## fluorinated α-Al2O3(1-102), with 8.2 terminal F and 8.2 bridging F per nm², surface O atom (bonded to 4 Al; 3.5 Å below the surface's top heavy atom; one of 10 alike)
r²SCAN on r²SCAN+rVV10 geometries results
remark: the surface is metastable, as it has a lower form
initial-state Bader charge of O (no core hole): -1.66 e
Bader charge on O in the core-hole state, including the charge of the hole: -0.95 e

## BCl<sub>3</sub>/monolayer MoS<sub>2</sub>, freestanding, adsorbed as the whole molecule, 0.72 per square nanometre
rev-vdW-DF2//r²SCAN+rVV10 results
remark: not checked against measurements
E<sub>ad</sub> (negative values indicate attraction to the surface): -0.35 eV